Calculations on a free-standing 2.29 nm thick (110) film of PtAl2 (space group Fm-3m) (11 atomic layers) with r²SCAN yield a relaxed interlayer distance between layers 1 and 2 from the top of 1.990 Å, a relaxed interlayer distance between layers 2 and 3 from the top of 2.081 Å and a relaxed interlayer distance between layers 3 and 4 from the top of 2.086 Å.

Calculations on a freestanding 1.78-nm-thick (110)-oriented thin film of cubic ZrN (zirconium nitride) (space group Fm-3m, cubic) (11-atomic-layer-thick film) with r²SCAN (remark: magnetic here, unlike the bulk, perhaps spuriously) yield a relaxed interlayer distance between layers 1 and 2 from the top of 1.453 Å, a relaxed interlayer distance between layers 2 and 3 from the top of 1.689 Å and a relaxed interlayer distance between layers 3 and 4 from the top of 1.629 Å.

With r²SCAN, we obtain for a freestanding 0.21-nm-thick (01-12)-oriented thin film of trigonal Pt2Al3 (space group P-3m1, trigonal) (3-atomic-layer-thick film) a relaxed interlayer distance between layers 1 and 2 from the top of 0.021 Å and a relaxed interlayer distance between layers 2 and 3 from the top of 0.021 Å.

Calculations on a freestanding 1.22-nm-thick (100)-oriented thin film of cubic PtAl (space group P213, cubic) (10-atomic-layer slab, both surfaces Al/Pt-terminated and cut 0.92 Å above the next Al/Pt layer, ordered H adlayer on the top surface at 4.2 atoms/nm²) with r²SCAN yield a relaxed interlayer distance between layers 1 and 2 from the top of 0.811 Å, a relaxed interlayer distance between layers 2 and 3 from the top of 1.594 Å and a relaxed interlayer distance between layers 3 and 4 from the top of 0.889 Å.

Calculations on a freestanding 0.71-nm-thick (111)-oriented thin film of cubic Au (gold) (space group Fm-3m, cubic) (3 atomic planes, ordered array of 6.8 H adatoms per nm² on the upper surface) with r²SCAN (remark: the adsorbed layer is unstable against desorbing as molecules) yield a relaxed interlayer distance between layers 1 and 2 from the top of 2.478 Å and a relaxed interlayer distance between layers 2 and 3 from the top of 2.413 Å.

Calculations on a freestanding 1.1-nm-thick (111)-oriented thin film of cubic OsSi (osmium monosilicide) (space group Pm-3m, cubic) (13 atomic planes, top and bottom surfaces terminated by silicon) with r²SCAN yield a relaxed interlayer distance between layers 1 and 2 from the top of 0.858 Å, a relaxed interlayer distance between layers 2 and 3 from the top of 0.648 Å and a relaxed interlayer distance between layers 3 and 4 from the top of 1.009 Å.